First-principles data

adsorbate-free Ni(111) surface, ordered monolayer of the alkyne C14H26 (R-C≡CH → RCC* + ½ H2, R = dodecyl), 3.85 molecules per square nanometre, with 1 in the computational cell
functional: optB88-vdW on rev-vdW-DF2 geometries
remark: not checked against measurements; uncertain by about 0.2 μB
change in spin moment of the ferromagnetic slab upon adsorption: -1.3 μB per molecule

adsorbate-free Co(0001) surface, ordered monolayer of the alcohol C10H5F17O (R-OH → RO* + ½ H2, R = 1H,1H,2H,2H-perfluorodecyl), 2.72 molecules per square nanometre, with 1 in the computational cell
functional: BEEF-vdW on rev-vdW-DF2 geometries
remark: not checked against measurements; uncertain by about 0.2 μB
change in spin moment of the ferromagnetic slab upon adsorption: 0.1 μB per molecule